First-principles data

ThHfCa2Br12 (space group Pmm2, no. 25) / r2SCAN+rVV10 (remark: doubtful: it includes the strain energy of another functional's geometry) / energy of mixing from CaThBr6 and CaHfBr6 in the Pmma structure: 16.60 meV/atom
Zn6STe5 (space group Pm), neutral Te vacancy (site 2 of 5), 24-atom cell / mBJ / calculated widest gap near the Fermi level: 1.611 eV / calculated gap between filled and empty levels: 1.611 eV